DFT results

rMS-RPBEl predicts that ZrNbFe2 (space group P4/mmm) has a formation energy of -0.1 eV per atom.

DFT-PBEsol gives Ag2NiSi (space group P63/mmc) a density of states within about 0.2 eV of the Fermi level of 0.472 states/eV per atom, a shear modulus (Hill average) of 45.82 GPa, a Young's modulus (Hill average) of 123.3 GPa, an elastic constant C11 of 212.5 GPa, an elastic constant C12 of 129.7 GPa and an elastic constant C13 of 107.2 GPa.

DFT-PBEsol gives Z-phase TaCrN (+1.5% biaxial strain in the (001) plane) (remark: without LO-TO splitting) a highest zone-center phonon of 599 cm⁻¹.

DFT-HSE06 predicts that the Nb-W-Mo compound NbWMo4 (space group Cmmm, orthorhombic) has a volume of 16 Å³ per atom.

HSE06+BSE gives Zn4AsPN6 (space group Cm, monoclinic) (+1% biaxial strain in the (010) plane) a refractive index at 589 nm with excitons of 2.405.

r2SCAN+SOC gives LiInGeF6 (space group P312, trigonal) an electron effective mass of 0.83 electron masses.

DFT-PBEsol predicts that rutile IrO2 has a phonon-limited resistivity at 300 K of 8 μΩ cm. Measurements on it find a resistivity of 35 μΩ cm (rutile, bulk).

PET-OMat-S (machine-learned potential) predicts that LiCa2PSe (space group P4/mmm, tetragonal) (-4.5% biaxial strain in the (001) plane, other dimensions held) has an energy relative to the unstrained cell of 45.73 meV/atom and a mean in-plane stress, positive in tension of -6.842 GPa.

DFT-PBEsol predicts that the Ba-Cu compound Ba4Cu (space group Pm-3m, cubic) has a volume of 51 Å³ per atom.

DFT-PBEsol gives La4Zn4As3P (space group Imm2) a formation energy of -0.9 eV per atom.

GFN1-xTB (tight binding) gives SiSn (space group Pnnm) a volume of 27 Å³ per atom.

PET-OMAD-S+D3(BJ) (machine-learned potential) predicts that Al3BN2P2 (space group P-4m2, tetragonal) has a shear modulus (Hill average) of 72.13 GPa, a Young's modulus (Hill average) of 186.7 GPa, an elastic constant C11 of 239.0 GPa, an elastic constant C12 of 84.88 GPa, an elastic constant C13 of 121.0 GPa and an elastic constant C33 of 233.1 GPa.

v2-sregTM predicts that Mo2ZrS3Te3 (space group P3m1, trigonal) (on the lattice of Hf2ZrS3Te3) has a density of states within about 0.2 eV of the Fermi level of 0.437 states/eV per atom, a spin polarisation near the Fermi level of 51.67 % and a largest spin moment on one atom of 2.011 μB.

r2SCAN-L gives Ba2FeO2F2 (space group I4/mmm, tetragonal) (remark: doubtful: it includes the strain energy of another functional's geometry) a formation energy of -2.9 eV per atom.

SevenNet-l3i5 (machine-learned potential) gives Tl3IBr2 (space group Immm) a volume of 41 Å³ per atom.

DFT (LDA) gives CaSrICl3 (space group R3m, rhombohedral) (remark: doubtful: it includes the strain energy of another functional's geometry) a formation energy of -2.4 eV per atom.